DFT results

Q: What does PBE give for a thin (10-10)-oriented layer of nickel (≈9-Å-thick layer)?
A: The work function is 4.94 eV.

Task: estimate the PBE+D2 result for RbKZn2F6 (space group Fm-3m) (remark: doubtful: it includes the strain energy of another functional's geometry).
Answer: energy of mixing from KZnF3 and RbZnF3 in the Pm-3m structure 3.087 meV/atom

Task: estimate the r²SCAN+D3(BJ) result for an ultrathin sheet of monoclinic In4SSe3 (space group C2/m) (number of layers: 2).
Answer: hole mass (harmonic mean over directions) 3.666 m_e

Q: What does LDA give for the (10-10) surface of zincite (zinc(II) oxide) (t_film = 11.4 Å)?
A: The calculated band gap is 0.87 eV.
As measured, bulk ZnO (hexagonal, P63mc) has a band gap of 3.3 eV.